DFT results

Formula & System & Theory & Remark & Adsorption energy (negative if bound) [eV] \\
\hline
Hf(NEt2)4 adsorbed on amorphous SiO2 with 4.1 OH per nm² & coverage 0.34 × 10¹⁴ cm⁻², molecular state & rev-vdW-DF2//r2SCAN+rVV10 & the same calculation in r2SCAN+rVV10 missed its lab check; one small patch, and a learned potential made the glass; the surface is metastable, as it has a lower form; at best metastable, as a reacted form is lower in r2SCAN+rVV10 & -1.15 \\